Computed values

monoclinic ZrO2 (P21/c), interstitial O, net spin 0 μB at charge +2 and 1 μB at charge +1
functional: HSE06 hybrid DFT
remark: a lower electronic state was found; one charge is never the lowest (negative U); the host also self-traps holes; such energies were too low in their lab check
vertical optical ionization energy, hole to the valence band, initial charge state +2: 4.91 eV

interstitial O near the interface of SiO2 on the polar faces of GaN, 0.2 Å into the GaN from interface 1, the Ga face, (0001), of GaN against SiO2, bonded to 2 Ga + 1 N at charge +2, bonded to 3 Ga at charge -2
functional: HISS
remark: one site in one model; the same calculation in HSE06 missed its lab check
spacing of the (q/q−1) and (q+1/q) charge transition levels, U_eff = ε(q/q−1) − ε(q+1/q), at q = +1: 1.15 eV
spacing of the (q/q−1) and (q+1/q) charge transition levels, U_eff = ε(q/q−1) − ε(q+1/q), at q = 0: 2.06 eV
spacing of the (q/q−1) and (q+1/q) charge transition levels, U_eff = ε(q/q−1) − ε(q+1/q), at q = -1: -0.51 eV

gaseous Ti(OMe)4(NHMe2), name: (dimethylamine)tetramethoxotitanium
functional: binary-encounter-Bethe (BEB) theory on G0W0 levels//ωB97X-D3(BJ)
remark: not checked against measurements
Maxwellian electron-impact ionization rate coefficient at T_e = 2 eV: 7.7e-16 m³/s
Maxwellian electron-impact ionization rate coefficient at T_e = 3 eV: 6.3e-15 m³/s
Maxwellian electron-impact ionization rate coefficient at T_e = 5 eV: 4.1e-14 m³/s
Maxwellian electron-impact ionization rate coefficient at T_e = 10 eV: 2.2e-13 m³/s

short-circuited MoN(0001)/ZrO2(001)/MoN(0001) capacitor with a polar Pca2_1 film and Mo-terminated electrodes, film: 8 cation layers, single domain, electrodes: NiAs-type MoN strained to film, interfaces: abrupt, polarization reference: cubic fluorite
functional: r2SCAN+rVV10
remark: this method missed its lab check; the electrode is strained by up to 7.6%; includes any change in the interface's bonding
n-type SBH difference between polarization states (away from minus toward the electrode): -0.92 eV
effective screening length: -0.062 Å

amorphous Ta2O5, reaction Ta-O + H2S → Ta-SH + H-O of one molecule with one Ta-O bond, at one 1.94 Å bond picked for a low product, with the attacked Ta bonded to 6 O, and the leaving O to 2 Ta at an angle of 133° to the bond
functional: rev-vdW-DF2 on r2SCAN+rVV10 geometries
remark: barely checked against measurements; a learned potential made the glass; other bonds change too; probably about 0.2 eV too low, to judge by coupled cluster on molecules; the search is unsure in glasses with a metal; the attacked bond doesn't fully break; a higher saddle may lie on the way
saddle-point energy (isolated molecule + pristine glass taken as zero): 3.51 eV

a-Ga-Zn-O (cation ratio Ga:Zn = 1:2), O atom (bonded to 2 Ga and 1 Zn at 1.82 to 2.00 Å), quenched, defect-free, sample ID 5
functional: HSE06 on r2SCAN geometries
remark: such values missed their lab check; a learned potential made the glass
¹⁷O C_Q: 5.67 MHz

cubic Sc2O3 (Ia-3), F on O's site next to N on O's site, charge 0, C1 symmetry
functional: PBEsol at r2SCAN's lattice
average distance between the defect N atom and 4 neighboring Sc atoms: 2.073 Å
average distance between the defect F atom and 2 neighboring Sc atoms: 2.176 Å

bare Ru(0001), band of the antisymmetric deformation of CH3 bonded to three Ru (6 modes per cell) at the reacting site after the step AlMe2* → AlMe* + Me* (earlier: AlMe3 monomer dissociates at its bond to Me), 1.0 nm² cell
functional: DFT (PBEsol)
remark: not checked against measurements; one Me had left the Al atom beforehand, which the equation doesn't show; the product may have lower forms
IR intensity per cell with the field normal to the surface: 0.3 km/mol